Calculated properties

compound, space group, case, functional, surface energy σ [J/m^2]
KPbBi, Pnma, (001) surface, r²SCAN+rVV10, 0.25
ErNbRuOs, F-43m, (111) surface, r2SCAN, 2.40